DFT results

* a-In-Ga-O (cation ratio In:Ga = 2:1), O atom (bonded to 3 In and 1 Ga at 1.83 to 2.45 Å), defect-free, quenched sample 7: DFT (r2SCAN) (remark: such values missed their lab check; a learned potential made the glass) ¹⁷O quadrupole coupling C_Q (eQV_zz/h) 2.82 MHz, EFG asymmetry parameter η 0.67
* low-density amorphous InGaZnO$_4$ (5.53 g/cm³), O atom (bonded to 1 In and 2 Ga; 3.47 Å from the defect) at two interstitial H from a split H2 (charge 0; as one H on metal and a hydroxyl; the metals nearest to either H are Zn at 1.7 Å, Zn at 1.7 Å, Zn at 2.3 Å, Ga at 2.4 Å and Ga at 2.6 Å): DFT (r2SCAN) (remark: such values missed their lab check; a learned potential made the glass) ¹⁷O quadrupole coupling C_Q (eQV_zz/h) 5.15 MHz, EFG asymmetry parameter η 0.48
* a-In-Zn-O (cation ratio In:Zn = 2:1), O atom (bonded to 3 In and 1 Zn; to 2 In and 2 Zn without the defect; 2.80 Å from the defect) at an O vacancy holding one H (charge -1; as H on metal; the missing O was bonded to 2 In and 2 Zn; nearest metals Zn at 1.8 Å, In at 1.8 Å, Zn at 2.3 Å, In at 2.3 Å and Zn at 3.3 Å): DFT (r2SCAN) (remark: such values missed their lab check; a learned potential made the glass; the structure isn't a minimum in HSE06; it may ionize in a larger cell; metals trap two of the electrons, and in HSE06 such forms are almost never as stable as charge +1) ¹⁷O quadrupole coupling C_Q (eQV_zz/h) 3.19 MHz, EFG asymmetry parameter η 0.66
* amorphous Ga2O3, O atom (bonded to 3 Ga; 3.89 Å from the defect) at interstitial H (charge -1; as a hydroxyl; nearest metals Ga at 2.3 Å, Ga at 2.3 Å, Ga at 2.4 Å, Ga at 2.5 Å and Ga at 2.9 Å): DFT (r2SCAN) (remark: such values missed their lab check; a learned potential made the glass; metals trap two of the electrons; includes a lasting rearrangement of the glass) ¹⁷O quadrupole coupling C_Q (eQV_zz/h) 5.33 MHz, EFG asymmetry parameter η 0.26
* amorphous In-Zn oxide (In:Zn = 5:1), O atom (bonded to 3 In and 1 Zn; 3.41 Å from the defect) at an O vacancy holding two H (charge 0; as two H on metals; the missing O was bonded to 3 In; nearest metals In at 2.0 Å, In at 2.1 Å, In at 2.2 Å, In at 3.3 Å and Zn at 3.3 Å): HSE06 on r²SCAN geometries (remark: such values missed their lab check; a learned potential made the glass) ¹⁷O quadrupole coupling C_Q (eQV_zz/h) 2.29 MHz
* a-InGaZnO (In:Ga:Zn = 2:1:3), O atom (bonded to 2 In and 2 Zn at 1.92 to 2.54 Å), defect-free, quenched sample 4: HSE06 on r²SCAN geometries (remark: such values missed their lab check; a learned potential made the glass) ¹⁷O quadrupole coupling C_Q (eQV_zz/h) 2.31 MHz
* a-InGaZnO (In:Ga:Zn = 2:3:1), O atom (bonded to 1 In, 2 Ga and 1 Zn at 1.87 to 2.32 Å), defect-free, quenched sample 3: HSE06 on r²SCAN geometries (remark: such values missed their lab check; a learned potential made the glass) ¹⁷O quadrupole coupling C_Q (eQV_zz/h) 2.71 MHz
* a-Ga-Zn-O (cation ratio Ga:Zn = 2:1), O atom (bonded to 2 Ga and 1 Zn; 2.79 Å from the defect) at an O vacancy holding one H (charge +1; as H on metal; the missing O was bonded to 2 Ga and 1 Zn; nearest metals Ga at 1.9 Å, Zn at 2.0 Å, Ga at 2.5 Å, Ga at 2.5 Å and Zn at 3.5 Å): DFT (r2SCAN) (remark: such values missed their lab check; a learned potential made the glass; includes a lasting rearrangement of the glass) ¹⁷O quadrupole coupling C_Q (eQV_zz/h) 6.01 MHz, EFG asymmetry parameter η 0.56
* a-In-Zn-O (cation ratio In:Zn = 1:2), O atom (bonded to 3 In and 1 Zn; 3.90 Å from the defect) at interstitial H (charge +1; as a hydroxyl; nearest metals Zn at 2.4 Å, Zn at 2.4 Å, Zn at 2.5 Å, Zn at 2.6 Å and In at 2.8 Å): DFT (r2SCAN) (remark: such values missed their lab check; a learned potential made the glass) ¹⁷O quadrupole coupling C_Q (eQV_zz/h) -1.85 MHz, EFG asymmetry parameter η 0.44
* a-InGaZnO (In:Ga:Zn = 5:1:6), O atom (bonded to 1 Ga and 3 Zn at 1.89 to 2.12 Å), defect-free, quenched sample 6: DFT (r2SCAN) (remark: such values missed their lab check; a learned potential made the glass) ¹⁷O quadrupole coupling C_Q (eQV_zz/h) -2.19 MHz, EFG asymmetry parameter η 0.34
* a-InGaZnO (In:Ga:Zn = 1:3:6), O atom (bonded to 3 Zn; 2.93 Å from the defect) at an O vacancy holding one H (charge +1; as H on metal; the missing O was bonded to 4 Zn; nearest metals Zn at 2.0 Å, Zn at 2.0 Å, Zn at 2.9 Å, Zn at 2.9 Å and Zn at 3.3 Å): HSE06 on r²SCAN geometries (remark: such values missed their lab check; a learned potential made the glass) ¹⁷O quadrupole coupling C_Q (eQV_zz/h) 2.59 MHz
* a-Ga-Zn-O (cation ratio Ga:Zn = 1:1), O atom (bonded to 3 Ga and 1 Zn; to 2 Ga and 1 Zn without the defect; 3.54 Å from the defect) at an O vacancy holding one H (charge -1; as H on metal; the missing O was bonded to 1 Ga and 3 Zn; nearest metals Zn at 1.7 Å, Zn at 1.9 Å, Ga at 2.2 Å, Zn at 2.6 Å and Ga at 3.2 Å): LAK on r²SCAN geometries (remark: such values missed their lab check; a learned potential made the glass; metals trap two of the electrons) ¹⁷O quadrupole coupling C_Q (eQV_zz/h) 2.70 MHz